* Co at the Σ5 (210)[001] symmetric tilt grain boundary in fcc Ir, 1.21 solute atoms per nm²: GGA-PBEsol (remark: the same calculation in r2SCAN missed its lab check) segregation energy at the most favorable segregation site, referenced to the lowest-energy bulk Ir site (negative means segregation is favorable) -0.21 eV